Simulation summary

With rev-vdW-DF2, we obtain for AlHCl(ads) → AlH(ads) + Cl(ads) on the Cu(111) surface (remark: this method puts whole depositions too far uphill) a reaction energy for separately adsorbed reactants and products of 0.39 eV.
Calculations on the aqueous conversion of [Ce(NO3)(H2O)8]²⁺ (capped square antiprismatic, doublet, ligand bound by 1 O) to [Ce(NO3)(H2O)7]²⁺ (capped square antiprismatic, doublet, ligand bound by 2 O) (balanced by liquid water; ligand, in any protonation state: nitrate) with PBE0-D3(BJ)/SMD//B3LYP-D4 with no outer waters (remark: not checked against measurements) yield a standard-state Gibbs free energy change (25 °C) of -13.3 kJ/mol.
With r2SCAN+rVV10, we obtain for Sn-substitutional Zn in freestanding ML 1T-SnS₂ (remark: the same atoms are lower as another defect; an unsure charge correction; such values missed their lab check) a (2+/0) charge transition level above the VBM of 0.15 eV, a (2+/0) charge transition level below the CBM of 1.81 eV and a vacuum-referenced (+2/0) charge transition level of -6.97 eV.
Calculations on an O atom (bonded to 4 In; 2.64 Å from the defect) at an O vacancy holding two H (charge +2; as one H on metal and a hydroxyl; the missing O was bonded to 3 In and 1 Ga; nearest metals In at 2.2 Å, In at 2.2 Å, In at 2.3 Å, Ga at 2.4 Å and In at 3.1 Å) in amorphous In-Ga-Zn oxide (In:Ga:Zn = 4:1:1) with r²SCAN (remark: such values missed their lab check; a learned potential made the glass) yield a C_Q (e²qQ/h) of ¹⁷O of -2.16 MHz and an EFG asymmetry parameter η of 0.58.
With r²SCAN, we obtain for the 40 In atoms in amorphous 5:1:3 indium-gallium-zinc oxide (defect-free, quenched sample 2) (remark: such values missed their lab check, which had only other elements; a learned potential made the glass) a mean absolute C_Q(¹¹⁵In) (all sites) of 196 MHz, a mean absolute ¹¹⁵In quadrupolar coupling constant C_Q over the 16 sites coordinated by 5 O atoms of 216 MHz and a mean absolute ¹¹⁵In quadrupolar coupling constant C_Q over the 23 sites coordinated by 6 O atoms of 179 MHz.
Calculations on the reaction [C2H3O2]* + MoOF4 → F* + [C2H3O2]MoOF3 at a full inhibitor layer of acetic acid (bound by AcOH + OH* → C2H3O2* + H2O; 3.4 per nm²), less one molecule per cell, on amorphous SiO₂ surface bearing 4.1 OH groups per nm² (1.45 nm² cell, gas at 10 Pa) with transition-state theory on ωB97M-V//r2SCAN+rVV10 (remark: not checked against measurements; from a constrained structure, not a true saddle; one patch of a glass that a learned potential made; the slab has a lower form; with estimated vibrations) yield a log10 of net reaction events per site per second at 250 °C, disregarding competing reactions of 3.3, a log10 of net reaction events per site per second at 400 °C, disregarding competing reactions of 2.4 and a log10 of net reaction events per site per second at 550 °C, disregarding competing reactions of 1.9.
Calculations on gas-phase cleavage of the parent ion GeH₂FCl⁺ into the fragment ion GeHFCl⁺ and atomic H with ωB97M-V//ωB97X-D3(BJ) (remark: not checked against measurements) yield an energy of dissociation at 0 K of 0.47 eV.
With transition-state theory on ωB97M-V//r2SCAN+rVV10, we obtain for the reaction O-H* + Ru(EtCp)(NC4H4) → O-Ru(NC4H4)* + EtCpH (Ru(EtCp)(NC4H4) = (ethylcyclopentadienyl)(pyrrolyl)ruthenium) on amorphous Al₂O₃ surface bearing 7.2 OH groups per nm² (1.11 nm² cell, gas at 10 Pa) (remark: r2SCAN+rVV10 missed its lab check on sticking probabilities; a lower path may exist; an upper limit; one patch of a glass that a learned potential made; the slab has a lower form; with estimated vibrations) a log10 of net reaction events per site per second at 150 °C, disregarding competing reactions of -23.6, a log10 of net reaction events per site per second at 250 °C, disregarding competing reactions of -15.8, a log10 of net reaction events per site per second at 350 °C, disregarding competing reactions of -10.5 and a log10 of net reaction events per site per second at 450 °C, disregarding competing reactions of -8.0.
With ωB97M-V//r2SCAN+rVV10, we obtain for the ligand transfer F* + TiCl4 → Cl* + TiFCl3, which hands Cl to a top Al atom (originally bonded to 5 F) on α-AlF₃(112̄0) (1.39 nm² cell) (remark: r2SCAN+rVV10 missed its lab check on barriers; a higher saddle may lie on the way; a ligand has nearly transferred in the adsorbed state; a lower path may exist) a reaction barrier with respect to the adsorbed reactant of 0.39 eV.
Calculations on butanethiol adsorbed on chlorinated monoclinic HfO2(-111), with 2.3 terminal Cl and 6.9 bridging Cl per nm² (1.31 nm² cell) with r2SCAN+rVV10 (remark: includes the strain of a crowded layer) yield a shortest hydrogen–chlorine distance, from the molecule to the surface of 2.56 angstrom and a net QTAIM (Bader) charge of the adsorbed species of 0.03 e.
With B2GP-PLYP-D3(BJ)//ωB97X-D3(BJ), we obtain for the removal of one chlorine atom from an isolated CuCl(CO) molecule to leave Cu(CO) (remark: not checked against measurements) a bond dissociation energy at 0 K of 5.11 eV.
With r²SCAN, we obtain for an In atom (bonded to 5 O; to 6 O without the defect; 2.48 Å from the defect) at an O vacancy holding two H (charge 0; as two H on metals; the missing O was bonded to 3 In and 1 Zn; nearest metals In at 2.1 Å, Zn at 2.3 Å, In at 2.5 Å, In at 2.6 Å and Zn at 3.4 Å) in amorphous 1:1:2 indium-gallium-zinc oxide (remark: not checked against measurements; a learned potential made the glass; includes a lasting rearrangement of the glass; with the core hole its sign may differ) an In 1s BE shift (initial state only) vs. mean In BE of the defect-free film of 0.21 eV and an initial-state In 1s core-level binding energy shift relative to the same atom in the defect-free structure of -0.02 eV.
With ωB97M-V/SMD//B3LYP-D4, we obtain for the aqueous cleavage of the Si-H bond of SiH(SiH3)2-H (a cluster model of silicon) by HF2⁻ with NH4⁺ (3 further explicit waters, etchant at 1 mol/L, its parts already together, associative path) (remark: this method missed its lab check) a G(reactant complex) − G(separated reactants) at 25 °C of 29.6 kJ/mol, a Gibbs free energy of the first transition state (Si-F bond formation and 2 H transfers) relative to the separated reactants at 25 °C of 75.0 kJ/mol, a Gibbs free energy change for forming the intermediate adduct from the separated reactants at 25 °C of 69.4 kJ/mol, a ΔG‡ of TS2 (Si–H scission with H transfer, 25 °C) measured from the separated reactants of 83.3 kJ/mol and a Gibbs free energy of the product complex relative to the separated reactants at 25 °C of -39.4 kJ/mol.
Calculations on H interstitial in amorphous In-Ga-Zn-O (In:Ga:Zn = 3:1:1) (168-atom sample no. 5, Fermi level at the conduction band minimum, against ½H2) with HSE06 (relaxed in HSE06) (remark: a learned potential made the glass; not checked against measurements) yield a formation energy of the energetically most favourable site, charge +1 of -1.16 eV and an energy of formation at the most favourable site (charge -1, only the hydride included at -1) of 0.76 eV.
With ωB97M-V//ωB97X-D3(BJ), we obtain for gaseous AsH2Cl (name: chloroarsine) a ΔE for cation relaxation from the neutral equilibrium structure of -0.46 eV.
With HSE06 ΔSCF on r2SCAN geometries, we obtain for interstitial H next to a B atom occupying a Mg lattice site in rock-salt MgO (charge +2, atom: B with 3 O at 1.39 to 1.40 Å and 3 Mg at 2.39 to 2.42 Å, part of the defect) (remark: such values missed their lab check, which had only other elements) a ΔE_B(B 1s) relative to B_Mg (q = +1) of 0.29 eV.